Simulation summary

Crystal & Symmetry & System & Method & Remark & Mean distance from the Pb site to its 2 nearest neighbours [Å] \\
\hline
Na2 O1 Pb1 Te1 & P4/mmm, #123 & lattice fixed to that of Na$_{2}$CdOTe & r2SCAN meta-GGA & doubtful: two programs disagree under PBEsol & 2.246 \\